DFT results

reaction Cu(hfac)(vtms)* + H* → Cu(vtms)* + Hhfac* on Al-terminated θ-CuAl2(001) precovered with 13.7 H per nm², 1.83 nm² cell, Hhfac: hexafluoroacetylacetone (enol), hfac: hexafluoroacetylacetonate, vtms: vinyltrimethylsilane, SiC5H12 | r2SCAN+rVV10//rev-vdW-DF2 (remark: the same calculation in rev-vdW-DF2 missed its lab check on clean surfaces' barriers; the surface itself rearranges; the layer rearranges into a higher form than its reference, and a lower one may exist; it may split as it lands; may include a further rebuilding of the surface) | transition-state energy relative to the separately adsorbed reactants 2.09 eV
reaction AlF* + H* → Al* + HF* on Al-terminated D023-ZrAl3(110) | r2SCAN+rVV10//rev-vdW-DF2 (remark: the same calculation in rev-vdW-DF2 missed its lab check; a lower path, on which other bonds change too, may exist) | transition-state energy relative to the separately adsorbed reactants 2.28 eV
the reaction Ir(MeCp)(chd)* + O* → Ir(MeCp)* + cyclo[CH(O)CHCH2CH2CHCH]* on Ir(111) precovered with 5.0 O per nm², 1.61 nm² cell, chd: 1,3-cyclohexadiene | rev-vdW-DF2 (remark: this method missed its lab check on clean surfaces' barriers; the path may rise further; only an estimate, as no saddle converged) | transition-state energy relative to the separately adsorbed reactants 0.89 eV
reaction Al(CH3CH(CH2)CH3)2* + Ni(tmeda)Cl2* → Al(CH3CH(CH2)CH3)2Cl* + Ni(tmeda)Cl* on Al-terminated Ni2Al3(10-11), tmeda: tetramethylethylenediamine | optB88-vdW//rev-vdW-DF2 (remark: the same calculation in rev-vdW-DF2 missed its lab check; only an estimate, as no saddle converged) | transition-state energy relative to the separately adsorbed reactants 1.00 eV
the reaction NH3* + F* → NH2* + HF* on Al/Cu-terminated η2-CuAl(001) (axes b < c < a) | r2SCAN+rVV10//rev-vdW-DF2 (remark: the same calculation in rev-vdW-DF2 missed its lab check; a lower minimum lies just before the saddle) | transition-state energy relative to the separately adsorbed reactants 1.89 eV
reaction Ru(cymene)(chd)* + O* → Ru(cyclo[C(C(CH3)2)CHCHC(CH3)CHCH])(chd)* + OH* on Ru(0001) precovered with 5.0 O per nm², 1.59 nm² cell, chd: 1,3-cyclohexadiene, cymene: p-cymene | rev-vdW-DF2 (remark: this method missed its lab check on clean surfaces' barriers) | transition-state energy relative to the separately adsorbed reactants 1.65 eV
CHCHCCH(O)CH2CH2CCH* + O* -> CHCHCCH(O)CH2CH2CC* + OH* on Rh (100) | RPBE//rev-vdW-DF2 | transition-state energy relative to the separately adsorbed reactants 1.14 eV
MoO2Br2* + Si* → MoO2Br* + SiBr* on Mo(321) (5.4 Si/nm² precoverage), supercell area of 1.11 nm² | r2SCAN+rVV10//rev-vdW-DF2 (remark: the same calculation in rev-vdW-DF2 missed its lab check on clean surfaces' barriers; it may split as it lands) | transition-state energy relative to the separately adsorbed reactants 0.78 eV